- Nb2TiGe2 in P4/mbm, V(Nb)⁰ center, supercell size: 30 atoms, reference: pure elements: r2SCAN formation enthalpy 2.6 eV
- HfAsO4F in C2/m, As(i)⁰ center, supercell size: 28 atoms, reference: pure elements: GAM (remark: doubtful: it includes the strain energy of another functional's geometry) formation enthalpy 2.8 eV
- Cd2Hg3ZnSe6 in P3m1, neutral Hg vacancy (site 2 of 3), 36-atom cell, from the pure elements: PBEsol formation enthalpy 2.0 eV
- H2Pb3O3I2 in P-1, neutral I vacancy (1-fold site), 40-atom cell, from the pure elements: MACE-MPA-0 (machine-learned potential) formation enthalpy 1.9 eV
- SnNbY in P4/nmm, Nb(Y)⁰ center, supercell size: 24 atoms, reference: pure elements: PBEsol formation enthalpy 1.6 eV
- Ag3Rb2CsAs2 in R-3m, V(Rb)⁰ center, supercell size: 32 atoms, reference: pure elements: HSE06 (remark: doubtful: it includes the strain energy of another functional's geometry) formation enthalpy 2.1 eV
- ordered Sc0.875Ga0.125N in C2/m, Ga(Sc)⁰ center (site 2 of 4), supercell size: 32 atoms, reference: pure elements: PBEsol formation enthalpy 4.1 eV
- Zn3Be2SSe4 in I-4m2, Se(i)⁰ center, supercell size: 50 atoms, reference: pure elements: r2SCAN formation enthalpy 2.2 eV
- double perovskite Ca2FeOsO6 in P21/c, neutral F interstitial, 40-atom cell, from the pure elements: r2SCAN (remark: doubtful: the cells may be in different spin or electronic states, so their differences needn't come from the stated change) formation enthalpy -1.1 eV
- AgPdO2 in C2/m, Ag(Pd)⁰ center (6-fold site), supercell size: 24 atoms, reference: pure elements: HSE06 (remark: doubtful: it includes the strain energy of another functional's geometry) formation enthalpy 3.4 eV
- AlCoSi in P2_1/m, Si(Co)⁰ center, supercell size: 36 atoms, reference: pure elements: LDA (remark: doubtful: it includes the strain energy of another functional's geometry) formation enthalpy 2.2 eV
- Al6MoTi in P4/mmm, N(i)⁰ center, supercell size: 32 atoms, reference: pure elements: r2SCAN-L (remark: doubtful: it includes the strain energy of another functional's geometry) formation enthalpy -0.2 eV
- In8AuY2 in Cmmm, Y(In)⁰ center (site 3 of 3), supercell size: 33 atoms, reference: pure elements: PBEsol formation enthalpy -0.5 eV
- Ir2SrB2 in Fddd, V(Sr)⁰ center, supercell size: 30 atoms, reference: pure elements: r2SCAN+SOC (remark: doubtful: it includes the strain energy of another functional's geometry) formation enthalpy 3.6 eV
- Sb4Se3 in R-3m, neutral Sb vacancy (3-fold site), 28-atom cell, Sb-rich: r2SCAN+rVV10 (remark: doubtful: it includes the strain energy of another functional's geometry) formation enthalpy 1.8 eV
- Bi2MgSrCs2 in P-4m2, Cu(i)⁰ center, supercell size: 24 atoms, reference: pure elements: PBEsol formation enthalpy 1.6 eV
- AuRh3Y4 in P4/mmm, Y(Rh)⁰ center (site 2 of 2), supercell size: 32 atoms, reference: pure elements: PBEsol (remark: doubtful) formation enthalpy 3.1 eV
- Ni3PtSi5 in P3m1, V(Ni)⁰ center (next to 1 Pt and 7 Si), supercell size: 36 atoms, reference: pure elements: r2SCAN-L (remark: doubtful: it includes the strain energy of another functional's geometry) formation enthalpy 1.7 eV
- ordered MoS0.75Se0.5Te0.75 in Pm, V(Mo)⁰ center (next to 4 S and 2 Te), supercell size: 24 atoms, reference: pure elements: TM (remark: doubtful: it includes the strain energy of another functional's geometry) formation enthalpy 5.0 eV
- Ru6NbTa2Ti3 in P4mm, V(Ru)⁰ center (next to 2 Nb and 6 Ti), supercell size: 24 atoms, reference: pure elements: r2SCAN formation enthalpy 1.9 eV
- Al3Ga4Sb7 in R3, V(Al)⁰ center, supercell size: 28 atoms, reference: pure elements: GAM (remark: doubtful: it includes the strain energy of another functional's geometry) formation enthalpy 0.8 eV
- Hf2CN in R3m, V(C)⁰ center, supercell size: 28 atoms, reference: pure elements: HSE06 (remark: doubtful: it includes the strain energy of another functional's geometry) formation enthalpy 2.2 eV
- Sc5Si2Bi in Fmmm, Si(Bi)⁰ center, supercell size: 32 atoms, reference: pure elements: r2SCAN formation enthalpy 0.1 eV
- Cd5Zn3Se6Te2 in R3m, neutral Se vacancy (site 6 of 6), 48-atom cell, from the pure elements: PET-OMat-S+D3(BJ) (machine-learned potential) formation enthalpy 2.8 eV